Calculated properties

Formula, Space group, System, Theory, Result
2H-ZnSe, -, "substitutional Bi on the Se site, 1 in 18", r²SCAN, a 4.014 Å; c 6.645 Å; ⟨d⟩ from the doped site to its 4 NNs 2.641 Å; ΔV/V (per-atom volumes) 1.835 %
CaAuAl, "P4/nmm, No. 129", "substitutional In on the Al site, 1 in 8", r²SCAN, a 4.345 Å; c 7.135 Å; ⟨d⟩ from the doped site to its 4 NNs 2.747 Å; ΔV/V (per-atom volumes) 1.627 %
Hf2Rh2Au, "P4/mbm, No. 127", -, r²SCAN, a 7.416 Å; c 3.203 Å; D_calc 14.32 g/cm3; average nearest-neighbour interatomic distance 2.688 Å; shortest interatomic contact 2.639 Å
Cd5Zn2S7, "Cm, No. 8", -, r²SCAN, a 13.40 Å; b lattice parameter 4.032 Å; c 12.28 Å
MgAl2S2Se2, "P1, No. 1", -, HSE, a 5.647 Å; b lattice parameter 5.681 Å; c 6.518 Å; D_calc 2.975 g/cm3; average nearest-neighbour interatomic distance 2.328 Å; mean interatomic distance between aluminum and its 4 nearest neighbouring atoms 2.328 Å
La2Pt3InSi4, "P-4m2, No. 115", -, r²SCAN, a 4.303 Å; c 10.29 Å
Ti6V2CN3, Cm, -, r²SCAN, a 9.678 Å; b lattice parameter 4.044 Å; c 8.371 Å; cell angle beta (conventional cell) 115.6 degrees
Sc4GeTe4, "C2/m, No. 12", "substitutional Sb on the Te site (4-fold site), 1 in 24", r²SCAN, a 13.71 Å; b lattice parameter 4.074 Å; c 10.07 Å; ⟨d⟩ from the doped site to its 4 NNs 2.870 Å; ΔV/V (per-atom volumes) -0.099 %
BaAgF5, "P-1, No. 2", "substitutional O on the F site (site 2 of 5), 1 in 20", r²SCAN, a 4.362 Å; b lattice parameter 6.810 Å; c 7.712 Å; mean distance between the dopant and the closest atom 1.886 Å; ΔV/V (per-atom volumes) 0.228 %
In3GaP4, R3m, -, GGA-PBEsol, a 4.081 Å; c 80.11 Å
Hf3Te2, "I4/mmm, No. 139", "substitutional Sn on the Hf site (10-fold site), 1 in 15", r²SCAN+D3(BJ), a 3.644 Å; c 18.35 Å; ⟨d⟩ from the doped site to its 10 NNs 3.134 Å; ΔV/V (per-atom volumes) -1.109 %
Mg2CdS2Se, Cmc21, -, HSE, a 12.43 Å; b lattice parameter 7.145 Å; c 6.672 Å; D_calc 3.410 g/cm3; average nearest-neighbour interatomic distance 2.489 Å; shortest interatomic contact 2.452 Å
SrCa2Zn9, "C2/m, No. 12", -, r²SCAN, a 9.570 Å; b lattice parameter 5.514 Å; c 9.149 Å
NiCuAl4, "P-3m1, No. 164", -, r²SCAN, a 2.801 Å; c 12.23 Å
YScGa, "P4/nmm, No. 129", "substitutional Zr on the Y site, 1 in 8", GGA-PBEsol, a 4.208 Å; c 7.718 Å; ⟨d⟩ from the doped site to its 13 NNs 3.323 Å; ΔV/V (per-atom volumes) -1.939 %
Cd4S3Se, "Pmmm, No. 47", -, r²SCAN, a 3.901 Å; b lattice parameter 5.523 Å; c 7.807 Å; D_calc 6.169 g/cm3; average nearest-neighbour interatomic distance 2.734 Å; mean interatomic distance between cadmium and its 6 nearest neighbouring atoms 2.760 Å
CaZnIn5, "P4/mmm, No. 123", "substitutional Na on the Ca site, 1 in 4", r²SCAN, a 4.838 Å; c 7.432 Å; ⟨d⟩ from the doped site to its 14 NNs 3.347 Å; ΔV/V (per-atom volumes) -0.172 %
Mg2BiSbN4, "Pmn21, No. 31", -, HSE, a 7.635 Å; b lattice parameter 5.786 Å; c 5.404 Å; D_calc 6.057 g/cm3; average nearest-neighbour interatomic distance 2.046 Å; mean interatomic distance between magnesium and its 4 nearest neighbouring atoms 2.136 Å
InSnSb, "P3m1, No. 156", -, r²SCAN, a 4.337 Å; c 5.441 Å; D_calc 6.657 g/cm3; average nearest-neighbour interatomic distance 3.023 Å; shortest interatomic contact 2.979 Å
FeSO4, Pnma, "Li substituting for Fe, 1 in 8", r²SCAN, a 8.707 Å; b lattice parameter 6.674 Å; c 4.793 Å; ⟨d⟩ from the doped site to its 6 NNs 2.157 Å; ΔV/V (per-atom volumes) -1.749 %
Pt2Se3Te, "P21/m, No. 11", -, r²SCAN+D3(BJ), a 6.594 Å; b lattice parameter 3.817 Å; c 10.48 Å; D_calc 9.503 g/cm3; average nearest-neighbour interatomic distance 2.542 Å; cell angle beta (conventional cell) 90.15 degrees
Pd8Si2P, C2/m, -, r²SCAN, a 14.68 Å; b lattice parameter 4.021 Å; c 5.597 Å; D_calc 9.873 g/cm3; average nearest-neighbour interatomic distance 2.390 Å; cell angle beta (conventional cell) 107.1 degrees
Pd6NiIn5, Immm, -, r²SCAN, a 4.293 Å; b lattice parameter 7.152 Å; c 13.06 Å; D_calc 10.53 g/cm3; average nearest-neighbour interatomic distance 2.742 Å; shortest interatomic contact 2.706 Å
Ta2W2SSe7, P3m1, -, r²SCAN+D3(BJ), a 3.356 Å; c 25.80 Å
PbSnO3, "C2/c, No. 15", "substitutional N on the O site (site 1 of 3), 1 in 24", r²SCAN, a 9.969 Å; b lattice parameter 5.776 Å; c 9.998 Å; ⟨d⟩ from the doped site to its 2 NNs 2.122 Å; ΔV/V (per-atom volumes) 0.270 %
GeSi6, "R-3m, No. 166", "substitutional Sn on the Ge site, 1 in 8", r²SCAN, a 3.884 Å; c 66.48 Å; ⟨d⟩ from the doped site to its 4 NNs 2.514 Å; ΔV/V (per-atom volumes) 0.907 %
Ga7P3AsSb3, "P1, No. 1", -, r²SCAN, a 4.087 Å; b lattice parameter 4.087 Å; c 23.51 Å
CdHg3Se4, I-42m, "Ga substituting for Cd, 1 in 4", r²SCAN, a 6.189 Å; c 12.24 Å; ⟨d⟩ from the doped site to its 4 NNs 2.462 Å; ΔV/V (per-atom volumes) -0.441 %
Cu2TeSe3, Cc, "S substituting for Se (site 2 of 3), 1 in 18", r²SCAN, a 6.748 Å; b lattice parameter 11.53 Å; c 7.543 Å; ⟨d⟩ from the doped site to its 4 NNs 2.351 Å; ΔV/V (per-atom volumes) -0.724 %
CsMgI3, "P63/mmc, No. 194", -, r²SCAN, a 8.298 Å; c 7.039 Å
Cs2Se2O5, "P1, No. 1", -, GGA-PBEsol, a 5.357 Å; b lattice parameter 6.086 Å; c 7.996 Å
Sc5Hf3N8, "R-3m, No. 166", "substitutional Cl on the N site (next to 2 Hf and 4 Sc), 1 in 16", r²SCAN, a 6.425 Å; c 15.77 Å; ⟨d⟩ from the doped site to its 6 NNs 2.445 Å; ΔV/V (per-atom volumes) 2.842 %